According to DFT-PBEsol, Pd3Cu3Sn2 (space group P-6m2) has a bulk modulus of 152 GPa.